Calculated properties

Q: What does r²SCAN+rVV10 with PBEsol's Born charges and ε∞ give for CdTiO3 in its perovskite form (stress-free, space group Pna21, pseudocubic axes a ≤ b ≤ c, single domain at 0 K and fixed strain) (remark: this method missed its lab check; the cell is polar, so this may be a frozen ferroelectric's response)?
A: The lowest principal value of the static dielectric constant κ is 112, the second-largest principal static dielectric constant is 162 and the maximum static dielectric eigenvalue ε_max is 226.

Q: What does ωB97M-V//ωB97X-D3(BJ) give for e + SO2F → O + SOF+ + 2e (dissociative ionization, gas phase) (remark: not checked against measurements)?
A: The 0 K thermochemical limit for the reaction is 13.33 eV.

Q: What does DFT-HSE06 give for Au substituting for Si in quartz (SiO2) in P3_221, trigonal (charge 0, spin 1/2, about C1 symmetry, nucleus: O with 1 Si at 1.65 Å and 1 Au at 1.89 Å, 3.69 Å from the atom with the most spin)?
A: The isotropic ¹⁷O HFCC is -11.5 MHz, the anisotropic ¹⁷O hyperfine coupling constant b (A∥ = a + 2b) is -53.8 MHz, the site spin magnetisation (Voronoi-cell integration) is 0.302 electrons, the N_s↑ − N_s↓ in the atom's PAW sphere is 0.004 electrons and the site-projected net spin of p character (PAW sphere) is 0.260 electrons.

Task: estimate the ωB97M-V//ωB97X-D3(BJ) result for gaseous CHFCl2 (name: dichlorofluoromethane).
Answer: C 2p character of the added electron's orbital in the dissociated anion 65 %, Cl 3p character of the added electron's orbital in the dissociated anion 13 %, F 2p character of the added electron's orbital in the dissociated anion 10 %, C 2s character of the added electron's orbital in the dissociated anion 7 %, fraction of the fragmented anion's excess-electron orbital lying outside the occupied free-atom shells 6 % and rms radius of the added electron's orbital after fragmentation of the anion 1.3 Å

Task: estimate the DD-RSH-CAM result for Cr substituting for Ga in β-Ga2O3 in C2/m, monoclinic (at the 4i position with 6 O nearest neighbours at 2.00 Å on average).
Answer: minimum Cr–O interatomic distance in charge state 0 1.96 Å and displacement of Cr from the lattice site in charge state 0 0.05 Å

Task: estimate the r²SCAN-D4//ωB97X-D3(BJ) result for the process e⁻ + CH2FCN → CH2F⁻ + CN (DEA, gas phase) (parent molecule: fluoroacetonitrile) (remark: not checked against measurements).
Answer: 0 K thermochemical limit for the reaction 4.77 eV

Task: estimate the rev-vdW-DF2 result for Ta(NH2)Br5* → Ta(NH)Br5* + H* on the N-terminated ε-TaN(10-11) surface (remark: this method puts whole depositions too far uphill).
Answer: reaction energy relative to isolated adsorbed species, without coadsorbate interactions -1.68 eV

Task: estimate the PBEsol ΔSCF on r²SCAN+rVV10 geometries result for a C atom (bonded to H and 2 C; one of 3 alike) of intact adsorbed benzaldehyde on bare (111)-oriented copper surface (adsorbed at a surface density of 1.14 × 10¹⁴ per cm²) (remark: not checked against measurements).
Answer: core-level C 1s binding-energy shift (relative to C bonded to H and 2 C in gaseous benzaldehyde, 1.39 and 1.39 Å from its heavy neighbours, after adding the adsorbate-free surface's work function) -1.56 eV

Task: estimate the CCSD(T)//PBE0-D3(BJ) result for the gas-phase reaction Al(C2H5)Br2 → Al(C2H5)Br + Br (remark: not checked against measurements).
Answer: reaction enthalpy at 298 K 425.4 kJ mol⁻¹

Task: estimate the rev-vdW-DF2 with HSE06 band edges result for Ti substituting for B in hexagonal BN (μ_i = μ_i(pure element) for every species) (remark: not converged with the cell's size; not checked against measurements).
Answer: formation energy ΔE_f with the Fermi level at the center of the bandgap 3.19 eV and most stable charge state with the Fermi level at midgap 1 e

Q: What does DD-PBE0 on HSE06 geometries give for a pair made of Si substituting for Al and an Al vacancy in α-Al2O3 in R-3c, rhombohedral (charge 0, spin 1, about C1 symmetry, nucleus: Al with 6 O at 1.82 to 1.99 Å, 1.94 Å from the atom with the most spin) (remark: the isotropic part lacks core polarization)?
A: The a_iso(²⁷Al) is -11.7 MHz and the ²⁷Al dipolar hyperfine coupling b (A_∥ = a_iso + 2b) is 0.67 MHz.

Q: What does scalar-relativistic r²SCAN give for the Sn + Sb system (two neutral atoms in free space) (lowest electronic state found, unrestricted calculation)?
A: The ⟨S²⟩ at 2.4 Å is 0.76.